Compound  Symmetry  Case  Method  Remark  Result
hexagonal ScAgSn  P-6m2, #187  keeping the ScAgGa lattice  r²SCAN  -  electronic density of states near the Fermi level (within about 0.2 eV) 0.490 states/eV per atom; mean Fermi speed 5.175 10⁵ m/s; ħω_p (directional average) 4.636 eV; ħω_p,ab 4.069 eV; bare c-axis plasma frequency ω_p,c 5.601 eV; direction-averaged resistivity scaling figure of merit (ρ_0λ) 13.91 10⁻¹⁶ Ω m²
triclinic CaZrPbO5  P-1, #2  ε_[100] = -1.2%, uniaxial  r²SCAN  without LO-TO splitting  ω_max(Γ) 707 1/cm